Within r²SCAN, Hf3V3N (No. 227) is found to have a Hf magnetic moment of -0.03 Bohr magnetons.
Within r²SCAN, Mg3Pd5 (No. 65) (remark: metallic, and in good metals electrons carry most of the heat) is found to have a K/G of 2.82, a vl of 4.71 km s⁻¹, a vt of 2.31 km s⁻¹, a Debye sound velocity vD of 2.60 km s⁻¹, a Debye temperature (ΘD) of 311 K and a κph,min of 0.84 W/m-K.
BaCdO2 (No. 62) was studied in r²SCAN, where its bandgap pressure coefficient αP equals 14.4 meV/GPa, its theoretical V(dE_g/dV) equals -1.34 eV, its theoretical logarithmic volume derivative of the minimum direct bandgap equals -1.70 eV and its hydrostatic bulk modulus equals 93.3 GPa.
Rb2Ga2O(PO4)2 (No. 2) was studied in r²SCAN, where its CBM effective mass equals 0.52 m_0.